Calculated properties

| Crystal | Case | Theory | Remark | Result |
|---|---|---|---|---|
| thermal ALD of CuAl on Al/Cu-terminated η2-CuAl(001) (axes b < c < a) from Cu(P(CH3)3)(acac), then Al(C2H5)3 | doses: 10 Pa for 2 s then 100 Pa for 10 s, with 5 s purges, acac: acetylacetonate | a mean-field microkinetic model on RPBE//rev-vdW-DF2 (worse than guessing on published processes) | this model missed its lab check; growth from the precursor alone may be false; the model has no sink for the precursor's carbon, so any that stays limits growth; saturation is unsure, as dense layers rebuild the surface; no growth of CuAl, with solid Al2O3 favoured; that may be false, as this functional puts deposition too far uphill | net Al atom uptake per ALD cycle at 200 °C 0.00 atoms/nm²; net Cu atom uptake per ALD cycle at 200 °C 0.00 atoms/nm² |
| Ni(iPr-amd)2/purge/AlH(CH₃)₂/purge thermal ALD process for Ni₂Al₃ on Ni₂Al₃(101̄1) (Al termination) | doses: 10 Pa for 2 s then 100 Pa for 10 s, with 5 s purges, iPr-amd: N,N'-diisopropylacetamidinate | a mean-field microkinetic model on RPBE//rev-vdW-DF2 (worse than guessing on published processes) | this model missed its lab check; the precursor already loosens a ligand as it lands; the model has no sink for the precursor's carbon, so any that stays limits growth; the cycles deposit an excess of the co-reactant's metal, with solid AlN favoured; the co-reactant alone keeps depositing its own metal | net Al atom uptake per ALD cycle at 100 °C 1000 atoms/nm²; net Ni atom uptake per ALD cycle at 100 °C 0.0078 atoms/nm² |